## Mo(HBr)(NH₂)* → Mo(NH₂)* + HBr* on the Mo/N-terminated β-Mo₂N(001) surface
harmonic transition-state theory on optB88-vdW//rev-vdW-DF2 results
remark: the same calculation in rev-vdW-DF2 missed its lab check on barriers
log10 of the forward rate constant in s⁻¹ (200 °C): 7.4
log10 of the forward rate constant in s⁻¹ (300 °C): 8.3
log10 of the forward rate constant in s⁻¹ (400 °C): 9.0
log10 of the backward rate constant in s⁻¹ (300 °C, per site at unit coverages): 9.9

## the reaction CCN* → CN* + C* on Ni/Si-terminated NiSi(111)
harmonic transition-state theory on RPBE//rev-vdW-DF2 results
log10 of the forward rate constant in s⁻¹ (200 °C): -5.5
log10 of the forward rate constant in s⁻¹ (300 °C): -2.1
log10 of the forward rate constant in s⁻¹ (400 °C): 0.3